## monoclinic ZrO2 (P2_1/c, #14), Se on the O site, charge +3, spin 1/2, on the O site with 3 Zr at a mean 2.09 Å, about C1 symmetry, nucleus: Se with 2 O at 1.90 to 2.04 Å and 4 Zr at 2.58 to 3.03 Å, part of the defect and with the most spin
DD-PBE0 on HSE06 geometries results
remark: this charge is never the stable one; the isotropic part lacks core polarization
isotropic ⁷⁷Se hyperfine coupling a: 832 MHz
axial ⁷⁷Se hyperfine coupling b (A∥ = a + 2b): 273 MHz

## TaLiO3 (R3c, #161), (10-11) cleavage, isostructural with LiNbO3
r²SCAN results
remark: this method missed its lab check; may depend on the slab's thickness; the slab may have begun to change phase, so it may depend on the thickness; leaves out plastic flow and lattice trapping
Griffith mode-I fracture toughness: 0.82 MPa m^0.5

## cubic Y2O3, Al on the Y site complexed with Al on the Y site, ground-state structure at each charge state q
DD-r2SCAN results
remark: not checked against measurements
relaxation volume (charge -1, Fermi level at the valence band top): -20.2 Å³
relaxation volume (charge -1, Fermi level at the conduction band bottom): -24.9 Å³

## adsorbed HCOOH on bare Ti(0001), coverage 0.84 per nm², reacted: split into CHO2 (on Ti) and H (on Ti), 1 O-H bond opened
vdW-DF2 results
remark: the same calculation in r2SCAN+rVV10 missed its lab check; other products may be lower
reactive adsorption energy from the gas (negative if exothermic): -4.96 eV

## elementary step Al(C2H5)3* → Al(C2H5)2* + C2H5* on NiAl(110) (Al/Ni termination) precovered with 0.6 N,N'-diisopropylacetamidinate per nm², 1.64 nm² cell, iPr-amd: N,N'-diisopropylacetamidinate
RPBE//rev-vdW-DF2 results
remark: the clean surface's cell may differ in width
energy of the transition state less that on the clean surface, both relative to the gas: 0.15 eV

## β-Si3N4(0001) with 6.0 NH2 and 6.0 NH per nm², band of the Si-N stretch of NH2 bonded to Si (2 modes per cell) at the reacting site before the step N-H* + SiH3(NiPr2) → N-SiH3* + HNiPr2, 1.5 nm² cell
r2SCAN+rVV10 results
remark: not checked against measurements
infrared intensity (per cell, field normal to the surface): 42 km/mol

## an O vacancy with added Cl near the interface of Si4O5N2 on Si(001), 0.3 Å into the amorphous Si4O5N2 from interface 1
HSE06 results
remark: one site in one model; shallow levels aren't counted; the passivant doesn't stay bonded at the defect; its depth differs with its charge
stable charge with the Fermi level at the VBM of Si: 1 e
stable charge with the Fermi level at the CBM of Si: -1 e

## Si, substitutional Ge complexed with substitutional Pt, total magnetic moment 1 μB for q = +1 and 0 μB for q = 0
DD-r2SCAN results
remark: the spin is unsure; the pair isn't bound at some charges; such values missed their lab check
vertical emission energy if radiative (electron capture at charge +1): 0.58 eV
vertical photoionization energy (electron release from charge 0): 0.90 eV
vertical emission energy if radiative (hole capture at charge 0): 0.25 eV
vertical photoionization energy (hole release from charge +1): 0.57 eV